Calculated properties

According to r²SCAN, RaSiN2 in Cmce has a volume of 16.2 Å³/atom.
At the r²SCAN level, YPdSn2 in P4/nmm shows a volume of 23.4 Å³/atom.
According to r2SCAN+rVV10, Cs2AmS3 in C2/m has a volume of 32.4 Å³/atom.
At the r2SCAN+rVV10 level, NaTlThCl6 in P-31c shows a volume of 32.1 Å³/atom.
According to r²SCAN, Pt2Sb in Cmc21 has a volume of 18.4 Å³/atom.
At the r²SCAN level, TiMoS3 in P21/m shows a volume of 17.0 Å³/atom.
At the r2SCAN+rVV10 level, SrHgGa2Cl8 in R-3 shows a volume of 28.3 Å³/atom.
According to r²SCAN, Mg4Au2Ge in R-3m has a volume of 19.8 Å³/atom.